DFT results

crystal & space group & theory & remark & magnetic moment per atom [μB per atom] \\
\hline
PrAsSe & P4/nmm & r2SCAN+rVV10 & 4f moments left out & 0.0 \\
platinum telluride (Pt3Te8) & R-3 & r2SCAN+rVV10 & - & 0.0 \\
MnAs2O6 & P-31m & r2SCAN+U & - & 0.0 \\
strontium neptunium oxide (Sr3NpO6) & R-3 & DFT-r2SCAN & the magnetic order is undecided & 0.0 \\
cesium protactinium fluoride (Cs2PaF6) & Cmcm & r2SCAN+rVV10 & - & 0.0 \\
Hf-Pd-Au compound Hf2PdAu3 & P4mm & DFT-r2SCAN & - & 0.0 \\
MnSrTeO6 & P312 & DFT-r2SCAN & - & 0.0 \\
CuGeAsSe & R3m & DFT-HSE06 & - & 0.0 \\